{"formula": "trigonal CuSnSb", "sg": "P3m1", "xc": "DFT (r2SCAN)", "formation energy [eV per atom]": 0.12}
{"formula": "orthorhombic AgCuAl2", "sg": "Pmmm", "xc": "DFT (r2SCAN)", "remark": "doubtful: it includes the strain energy of another functional's geometry", "formation energy [eV per atom]": -0.07}
{"formula": "tetragonal Y2LuInO", "sg": "P4/mmm", "xc": "DFT (r2SCAN)", "formation energy [eV per atom]": -1.55}
{"formula": "tetragonal BaPdSi3", "sg": "I4mm", "xc": "WC", "formation energy [eV per atom]": -0.56}